Computed values

PBE predicts that Sc5InN6 (space group P2/m) has a hole mass (harmonic mean over directions) of 0.434 m_e.
LDA gives Li2GeMoO6 (space group R-3) (at 8 GPa) a hole mass (harmonic mean over directions) of 1.805 m_e.